Calculated properties

According to GGA-PBEsol, GdTe2 in P4/nmm ([001] axis strained uniaxially by -1%) (remark: doubtful) has a D(E) averaged from about 0.2 eV below to about 0.2 eV above EF of 0.544 states/eV per atom.

According to GGA-PBEsol, PuIn2 in Fd-3m (remark: doubtful: the average over energy may be far from the value at the Fermi level itself, and can even change the other way) has a D(E) averaged from about 0.2 eV below to about 0.2 eV above EF of 2.446 states/eV per atom.

At the DFT-LDA level, PtAl4Sn in P4/mmm shows a D(E) averaged from about 0.2 eV below to about 0.2 eV above EF of 0.262 states/eV per atom.

According to rMS-RPBEl, Pt3Ni2GeSi4 in Amm2 has a D(E) averaged from about 0.2 eV below to about 0.2 eV above EF of 0.427 states/eV per atom.

At the HSEsol level, SrAuSn3 in I4mm shows a D(E) averaged from about 0.2 eV below to about 0.2 eV above EF of 0.255 states/eV per atom.

According to vdW-DF3-opt2, Rh7Ag in Fm-3m (+2.4% biaxial strain parallel to (001)) has a D(E) averaged from about 0.2 eV below to about 0.2 eV above EF of 1.654 states/eV per atom, a strain energy Es of 16.02 meV per atom and an average in-plane stress (σxx + σyy)/2 (tensile > 0) of 7.151 GPa.

According to DFT-LDA, Ga4S4SeTe in C2/m (at 3 GPa) has a D(E) averaged from about 0.2 eV below to about 0.2 eV above EF of 0.412 states/eV per atom.

At the GGA-PBEsol level, Co2Ir6Ni in Fmmm (lattice parameters set to Co2Pt6Ni values) shows a D(E) averaged from about 0.2 eV below to about 0.2 eV above EF of 1.201 states/eV per atom, a spin polarisation in the vicinity of the Fermi level of -3.58 % and a largest atomic spin magnetic moment of 1.402 μ_B.